DFT results

When an O atom (bonded to 1 In, 2 Ga and 1 Zn at 1.88 to 2.32 Å) in amorphous mixed oxide of indium, gallium and zinc in the atomic proportions 2:2:1 (undefected host, quenched structure no. 5) is calculated with r²SCAN with semicore states (remark: such values missed their lab check; a learned potential made the glass), the ¹⁷O quadrupole coupling C_Q (eQV_zz/h) is 2.67 MHz.